formula  system  functional  remark  strongest-binding-site segregation energy, relative to the most stable site in bulk Mo (negative if bound) [eV]
magnesium at a Σ13 (510)[001] symmetrical tilt grain boundary in body-centered cubic molybdenum  1.32 solute atoms per nm²  r2SCAN meta-GGA  this method missed its lab check  -0.81